When CoS2Cl2(001) surface (space group C2/m, No. 12) (thickness t = 13.9 Å) is calculated with r2SCAN (remark: doubtful: a missing or small moment may come from starting with too little spin, or none), the computed E_gap is 0.0 eV. We ran MACE-MPA-0 (machine-learned potential) on a neutral Pt-on-Si antisite (site 3 of 3) in Y2Ir3PtSi4 (space group P-4m2) (30-atom cell, from the pure elements) and found that its E_form is 1.7 eV.